Simulation summary

- α-GaN, Mn substituting for Ga paired with As substituting for N (MnGa–AsN), charge +2, spin 1, about C3v symmetry, nucleus: Ga with 4 N at 1.94 to 1.98 Å, 4.75 Å from the atom with the most spin: r²SCAN on HSE06 geometries (remark: the isotropic part lacks core polarization; in a test radical the isotropic part was over 25% off the all-electron value) isotropic hf interaction constant a of ⁶⁹Ga 1.89 MHz, b(⁶⁹Ga) (axial hf term, A∥ = a + 2b) 0.35 MHz
- beta-Ga₂O₃, Li substituting for Ga paired with Hf substituting for Ga (LiGa–HfGa), charge 0, spin 1/2, on the Ga site with 6 O at a mean 2.00 Å and the Ga site with 6 O at a mean 2.00 Å, about C1 symmetry, nucleus: Ga with 4 O at 1.80 to 1.88 Å, 3.3 Å from the atom with the most spin: DD-PBE0 on HSE06 geometries (remark: the isotropic part lacks core polarization) isotropic hf interaction constant a of ⁶⁹Ga -5.52 MHz, b(⁶⁹Ga) (axial hf term, A∥ = a + 2b) 0.46 MHz
- zinc-blende GaAs, Ga-on-As antisite defect paired with an As-on-Ga antisite defect (GaAs–AsGa), charge -1, spin 1/2, about C3v symmetry, nucleus: Ga with 1 Ga at 2.39 Å and 3 As at 2.47 to 2.50 Å, 4.63 Å from the atom with the most spin, mean of 3 alike: r²SCAN on HSE06 geometries (remark: this charge is never the stable one; rough, as it's sensitive to the k-mesh; the isotropic part lacks core polarization; in a test radical the isotropic part was over 25% off the all-electron value) isotropic hf interaction constant a of ⁶⁹Ga -8.08 MHz, b(⁶⁹Ga) (axial hf term, A∥ = a + 2b) 0.54 MHz
- zinc-blende GaP (F-43m), Zn substituting for Ga paired with Cd substituting for Ga (ZnGa–CdGa), charge -1, spin 1/2, about Cs symmetry, nucleus: Ga with 4 P at 2.31 to 2.37 Å, 2.31 Å from the atom with the most spin, mean of 2 alike: hybrid DFT (HSE06) (remark: the isotropic part lacks core polarization) isotropic hf interaction constant a of ⁶⁹Ga -45.6 MHz, b(⁶⁹Ga) (axial hf term, A∥ = a + 2b) -1.02 MHz